First-principles data

| Formula | Symmetry | Case | Method | Remark | Result |
|---|---|---|---|---|---|
| PtPd₁₄Bi | No. 38 | neutral Pd vacancy (site 6 of 7), simulation box of 32 atoms | r²SCAN | - | density of states within about 0.4 eV of the Fermi energy 1.440 states/eV per atom |
| Rh3Co7 | Cm | Pt substituting for Rh (next to 10 Co and 2 Rh), 1 in 9 | GGA-PBEsol | doubtful: it relaxed to a cell whose proportions differ from the given one's by over 8% | density of states within about 0.4 eV of the Fermi energy 1.145 states/eV per atom; spin polarisation of the electronic states near the Fermi level -19.20 %; total magnetic moment per cell 40.18 μ_B; highest spin moment of any atom 1.807 μ_B |